DFT results

formula	symmetry	system	experiment	functional	remark	result
TeSe	P4/mmm	-1.5% uniaxial strain along [110]	-	PET-OMAD-S (machine-learned potential)	without LO-TO splitting	top zone-centre optical mode 147 cm⁻¹
SiC	P3m1	-	-	LDA	-	DOS near EF (about ±0.2 eV) 0.257 states/eV per atom
Si8CGe7	C2	+1.5% biaxial strain in the (001) plane	-	AM05	doubtful: the gap is so narrow that the bands may be inverted	me* 0.29 m0
HfTaN	Pm	-	-	PET-OMat-S (machine-learned potential)	-	mean atomic volume 14.3 Å³ per atom
Cu3ZnO4	Cmmm	-	-	GGA-PBEsol	-	spin polarization around the Fermi energy -25.05 %
ordered In0.4Ga0.6N	R3m	+1.5% shear strain between [1-100] and [11-20]	-	r²SCAN	-	mean nearest-neighbour distance 1.994 Å; minimum first-shell distance around Ga 1.922 Å; longest Ga bond length in the first coordination shell 2.022 Å
kagome LuMn6Sn6	P6/mmm	+2% biaxial strain in the (0001) plane	-	GGA-PBE	-	mean atomic volume 18.1 Å³ per atom
AuHgPbP2	Cm	-3.6% uniaxial strain along [001], other dimensions held	-	GGA-PBEsol	-	mean nearest-neighbour distance 2.458 Å; minimum first-shell distance around Pb 2.879 Å; longest Pb bond length in the first coordination shell 3.659 Å
MnSe	F-43m	spins alternating (001) planes	-	AM05	-	magnetization M 0.00 μB per atom
ordered Sn0.5Ge0.25Si0.25	Pmm2	+1.5% biaxial strain in the (100) plane, other dimensions held	-	r²SCAN	-	DOS near EF (about ±0.2 eV) 0.043 states/eV per atom; energy relative to the unstrained structure 5.212 meV per atom; average in-plane stress (σxx + σyy)/2 (tensile > 0) 2.034 GPa
LiAg3Cl4	C2/m	-	-	GGA-PBE	-	me* 0.31 m0
TaWCSi	R3m	on the lattice of TaNbCSi	-	TPSS	-	DOS near EF (about ±0.2 eV) 0.723 states/eV per atom; mean Fermi velocity ⟨vF⟩ 4.108 10⁵ m/s
TiSiC2	P3m1	-	-	MACE-MPA-0 (machine-learned potential)	-	modulus of rigidity (Hill average) 63.35 GPa; Hill Young's modulus EH 167.9 GPa; elastic stiffness constant C11 282.1 GPa; elastic stiffness constant C12 152.8 GPa; elastic stiffness constant C13 86.99 GPa; elastic stiffness constant C33 244.2 GPa
YSc2N3	P-3m1	+1% uniaxial strain along [0001]	-	GGA-PBEsol	-	mean atomic volume 12.2 Å³ per atom
W3MoS8	-	sheet, -2% uniaxial strain in its plane, at right angles to a shortest lattice vector	-	GFN1-xTB (tight binding)	-	energy relative to the unstrained structure 4.077 meV per atom; uniaxial stress as force per unit width (positive for tension) -2.228 N/m
KAlHf2O6	Fm-3m	-	-	GGA-PBE	without LO-TO splitting	top zone-centre optical mode 849 cm⁻¹
1T-NiTe2	P-3m1	-3% uniaxial strain along [0001], other dimensions held	-	LDA	-	min. optical phonon freq. at Γ (imag. as negative) 91.63 cm⁻¹
ZrPtS2Se2	-	sheet, +4.5% uniaxial strain along a shortest lattice vector	-	GGA-PBEsol	doubtful	ionisation energy 5.85 eV
fcc Ag	-	-	-	GGA-PBE	doubtful: it includes the strain energy of another functional's geometry	energy relative to hcp -0.91 meV per atom
Li8SnO6	P63cm	-	-	PET-OMat-S (machine-learned potential)	-	bulk modulus K 70 GPa
ordered Zr0.75Hf0.25O2	Amm2	+0.75% biaxial strain in the (001) plane	-	GGA-PBE	-	computed minimum direct band gap 4.138 eV
In3GaN3As	Pm	-2.4% uniaxial strain along [100]	-	r²SCAN	-	mean atomic volume 17.0 Å³ per atom
bcc Fe	Im-3m	-	shear modulus = 82 GPa (α bcc), Young's modulus = 211 GPa (ferrite (bcc), 293 K, dynamic technique), C11 = 237 GPa (α, bcc, single crystal, 298 K)	rev-vdW-DF2	-	DOS near EF (about ±0.2 eV) 0.981 states/eV per atom; mean Fermi velocity ⟨vF⟩ 4.058 10⁵ m/s; spin polarization around the Fermi energy 44.13 %; modulus of rigidity (Hill average) 94.13 GPa; Hill Young's modulus EH 245.3 GPa; elastic stiffness constant C11 302.6 GPa
Ge2ZnH6	I4/mmm	-	-	GGA-PBEsol	-	D(EF) 0.126 states/eV per atom
GeSi5C6	P3m1	+3% uniaxial strain along [11-20]	-	GGA-PBEsol	-	lattice constant a 3.110 Å; c-axis lattice parameter 15.20 Å; ρ 3.654 g/cm3; mean nearest-neighbour distance 1.894 Å; minimum first-shell distance around C 1.886 Å; longest C bond length in the first coordination shell 1.986 Å
Zr3Te2S	R32	-0.8% biaxial strain in the (0001) plane	-	BLYP	-	min. optical phonon freq. at Γ (imag. as negative) 105.9 cm⁻¹
Li2AgAl	Fm-3m	-	-	RPBE	without LO-TO splitting	top zone-centre optical mode 381 cm⁻¹
Ba2LaTaO6	Pmm2	at 2 GPa	-	mBJ	doubtful	me* 1.41 m0
A-type Sc2O3	-	-	-	GGA-PBE	doubtful: it includes the strain energy of another functional's geometry	energy relative to the R-3c phase 93.64 meV per atom
ScCrC2	Cmcm	-	-	GGA-PBE	-	lattice constant a 3.243 Å; lattice constant b 5.650 Å; c-axis lattice parameter 9.037 Å
Li2PtH4	I4/mmm	-	-	r2SCAN+rVV10	-	mean atomic volume 9.3 Å³ per atom
Ba2FeVO6	P4/mmm	-	-	r²SCAN	doubtful: it includes the strain energy of another functional's geometry	formation energy from the elements -2.62 eV per atom